Simulation summary

Bi₂Pt (Fm3̄m, No. 225) | PET-OMAD-S (machine-learned potential) | bulk modulus: 86 GPa